Si2N2O (Cmc21), -2.4% biaxial strain in the (010) plane / DFT-PBEsol / computed band gap: 5.3 eV
Ge2PbC3, 2D form / DFT-PBEsol / computed band gap: 0.0 eV